crystal; case; method; remark; piezoelectric tensor component e33 [C/m²]
ZrO2:(Ga,F) in the polar Pca2₁ phase, 12.5% cation-site Ga and 6.25% anion-site F; stress-free, one quasi-random Zr28Ga4O60F4 cell, single domain, axis 1 the long one and 3 along the polarization as counted from fluorite; r2SCAN; "not checked against measurements; functionals disagree widely"; -1.39